Computed values

Within HSE06//r2SCAN+rVV10, the removal of one surface atom as AlF3(g) on rearranged form of fluorinated α-Al2O3(1-102), with terminal F and bridging F, after adsorbing 4.9 HF per nm² (1.22 nm² cell) (remark: not checked against measurements; a rebuilt layer, which a real surface needn't reach; an upper bound) is found to have an E_removal (easiest site found, any ligands from the surface) of 2.58 eV.

The removal of one surface atom as PF3(g) on initially bare InP(110) surface at HF coverage of 8.2 nm⁻² (1.47 nm² cell) was studied in RPBE//r2SCAN+rVV10 (remark: not checked against measurements; a rebuilt layer, which a real surface needn't reach; an upper bound), where its E_removal (easiest site found, any ligands from the surface) equals 1.42 eV.

The removal of one surface atom as WO2F2(g) on initially bare WO3(001) (monoclinic phase), 1.8 O/nm² exchanged, 2 F in for every O out (1.08 nm² cell) was studied in rev-vdW-DF2//r2SCAN+rVV10 (remark: not checked against measurements; an upper bound), where its E_removal (easiest site found, any ligands from the surface) equals 3.24 eV.

Within rev-vdW-DF2//r2SCAN+rVV10, the removal of one surface atom as ZrF4(g) on initially bare ZrN(100), after replacing 9.5 N per nm² by 3 F each (0.84 nm² cell) (remark: not checked against measurements; a rebuilt layer, which a real surface needn't reach; an upper bound; its electronic state is in doubt) is found to have an E_removal (easiest site found, any ligands from the surface) of 2.13 eV.

Within rev-vdW-DF2//r2SCAN+rVV10, the removal of one surface atom as RhF3(g) on F-covered Rh(100) at a coverage of 27.9 F atoms/nm², starting from the clean surface (1.15 nm² cell) (remark: not checked against measurements; a rebuilt layer, which a real surface needn't reach; an upper bound; its electronic state is in doubt; r2SCAN+rVV10's magnetism here may be an artefact) is found to have an E_removal (easiest site found, any ligands from the surface) of 4.23 eV.

Within HSE06//r2SCAN+rVV10, the removal of one surface atom as GaH(g) on GaAs (110) surface, bare before adsorption, with 4.4 × 10¹⁴ H atoms/cm² adsorbed (1.35 nm² cell) (remark: not checked against measurements; an upper bound) is found to have an E_removal (easiest site found, any ligands from the surface) of 4.04 eV.

Within rev-vdW-DF2//r2SCAN+rVV10, the removal of one surface atom as SiF2(g) on initially clean Si(111)-(2×2) adatom–rest-atom surface after adsorption of 15.6 F atoms per nm² (1.53 nm² cell) (remark: not checked against measurements; a rebuilt layer, which a real surface needn't reach; an upper bound) is found to have an E_removal (easiest site found, any ligands from the surface) of 1.78 eV.

Within RPBE//r2SCAN+rVV10, the removal of one surface atom as SiH2(g) on H/Si0.5Ge0.5(100)-p(2×2) (buckled dimers) at 8.2 H nm⁻², from the clean surface (1.23 nm² cell) (remark: not checked against measurements; a rebuilt layer, which a real surface needn't reach; an upper bound; one random arrangement of the alloy) is found to have an E_removal (easiest site found, any ligands from the surface) of 3.81 eV.